Calculated properties

crystal & symmetry & system & theory & remark & formation energy [eV] \\
\hline
MoNi14Ge & P4/mmm, No. 123 & neutral V_Ni center (site 4 of 5), 32-atom host supercell, chemical potentials taken from the elemental phases & PBEsol & - & 1.31 \\
NbCuSe2 & P63mc, No. 186 & neutral H_i center, 32-atom host supercell, chemical potentials taken from the elemental phases & HSE06 & doubtful: it includes the strain energy of another functional's geometry & 0.98 \\
CsKPdH2 & I4mm, No. 107 & neutral V_H center (5-fold site), 25-atom host supercell, chemical potentials taken from the elemental phases & HSE06 & - & 1.43 \\
ZrWMo2S8 & P3m1, No. 156 & neutral V_S center (site 4 of 8), 36-atom host supercell, chemical potentials taken from the elemental phases & HSE06 & doubtful: it includes the strain energy of another functional's geometry & 3.35 \\